DFT results

## CdZn2Se3, ultrathin sheet
PBEsol results
electron affinity χ: 3.8 eV

## HgHI in P1, No. 1, ultrathin sheet, layer count 1
PBEsol+D3 results
electron affinity χ: 4.4 eV

## Pt3SeS5 in Cm, sheet, 1 layer
rVV10 results
remark: doubtful
electron affinity χ: 4.6 eV

## K2Pd3Te4 in Fmmm, No. 69, (001) surface, film thickness 6.7 Å
LDA results
electron affinity χ: 3.1 eV

## IrBiS in Pca2_1, No. 29, (100) surface, film thickness 6.1 Å
r2SCAN results
electron affinity χ: 4.3 eV

## GaI2 in C2, No. 5, (100) surface, film thickness 8.2 Å
HSE06 results
electron affinity χ: 3.4 eV

## IrPTe in Pca2_1, No. 29, (010) surface, film thickness 12.1 Å
HISS results
electron affinity χ: 4.1 eV

## GeSc2Te4 in I-4m2, No. 119, (100) surface, film thickness 5.8 Å
PBEsol results
electron affinity χ: 4.3 eV

## BaAgSbSe3 in P2_1/m, No. 11, (010) surface, film thickness 6.3 Å
PBEsol results
electron affinity χ: 3.6 eV

## Ga3AlPSb3 in P3m1, (11-20) surface, 8.4 Å film
PBEsol results
electron affinity χ: 4.0 eV

## SnGeSe4 in C2/c, No. 15, ultrathin sheet, layer count 1
HSE12 results
electron affinity χ: 5.2 eV

## AgBS2 in P2_1, No. 4, (001) surface, film thickness 14.2 Å
LDA results
electron affinity χ: 4.5 eV